Simulation summary

Compound  Space group  Functional  Remark  Maximum zone-center phonon frequency (no LO-TO splitting) [cm⁻¹]
B2Se3  R-3c, no. 167  r2SCAN+rVV10  without LO-TO splitting  768